the reaction MoCp(CO)2(NO)* → MoCp(CO)2* + NO* on Mo(110) precovered with 11.4 O per nm² (slab area 1.75 × 10⁻¹⁴ cm² per cell) was studied in optB88-vdW//rev-vdW-DF2 (remark: the same calculation in rev-vdW-DF2 missed its lab check on clean surfaces' barriers; the layer has a lower arrangement that the search missed; the layer rearranges into a higher form than its reference, and a lower one may exist), where its transition-state energy referenced to the vapour-phase reactant equals -2.12 eV and its ETS(covered) − ETS(clean), both relative to the gas phase equals 3.30 eV.